At the HISS level, Cl_P in triclinic Y₆SbP₂Se₃ (No. 2) (1 in 6) shows an average DOS within approximately ±0.4 eV of the Fermi level of 0.287 states/eV per atom.
According to rMS-RPBEl, cubic VFr₂Br₆ (No. 225) (remark: doubtful: the run may have ended in a false, metastable or unconverged electronic or spin state) has an average DOS within approximately ±0.4 eV of the Fermi level of 0.464 states/eV per atom and a DOS spin polarization near EF of 98.95 %.
At the WC level, orthorhombic ordered Sr₀.₂₅Ca₀.₇₅PdP (No. 25) shows an average DOS within approximately ±0.4 eV of the Fermi level of 0.421 states/eV per atom.
At the EV93 level, Mg_Mn in L12 Ni₃Mn (No. 221) (25% Mg) shows an average DOS within approximately ±0.4 eV of the Fermi level of 0.983 states/eV per atom, a DOS spin polarization near EF of -7.74 %, a total magnetic moment per cell of 15.78 Bohr magnetons and a maximum local spin moment of 3.249 Bohr magnetons.
At the MS-B86bl level, CaTi2O4 (Cmcm) shows an average DOS within approximately ±0.4 eV of the Fermi level of 0.396 states/eV per atom.
According to rMS-RPBEl, As_Si (site 3 of 4) in trigonal ordered Sn₀.₁₂₅Ge₀.₆₂₅Si₀.₂₅ (No. 156) (25% As) has an average DOS within approximately ±0.4 eV of the Fermi level of 0.176 states/eV per atom.
According to DFT (LDA), triclinic SnAg₂AsSe₄ (No. 1) has an average DOS within approximately ±0.4 eV of the Fermi level of 0.388 states/eV per atom.
At the MS-B86bl level, Sc2RhGa8 (P4/mmm) shows an average DOS within approximately ±0.4 eV of the Fermi level of 0.326 states/eV per atom.